{"formula": "klockmannite CuSe", "sg": "P63/mmc", "xc": "r2SCAN+rVV10", "DOS near E_F (about ±0.4 eV) [states/eV per atom]": 0.328}
{"formula": "MnFeNi2P2", "sg": "Pmn21", "case": "-1% uniaxial strain along [100]", "xc": "LDA", "DOS near E_F (about ±0.4 eV) [states/eV per atom]": 0.725, "spin polarization ratio near the Fermi energy [%]": -49.56, "largest single-site spin moment (m_max) [Bohr magnetons]": 2.409}
{"formula": "Ti2Nb3CrN6", "sg": "P3m1", "case": "ε_[11-20] = +2%, uniaxial", "xc": "PBEsol", "DOS near E_F (about ±0.4 eV) [states/eV per atom]": 0.439, "spin polarization ratio near the Fermi energy [%]": -0.97, "largest single-site spin moment (m_max) [Bohr magnetons]": 2.184, "ΔE vs. the undeformed cell [meV per atom]": 4.554, "uniaxial tensile stress (negative in compression) [GPa]": 7.445}
{"formula": "ordered Zr0.5Hf0.5Si2", "sg": "C2/m", "case": "in the unit cell of ZrTiSi4", "xc": "r²SCAN", "DOS near E_F (about ±0.4 eV) [states/eV per atom]": 0.243}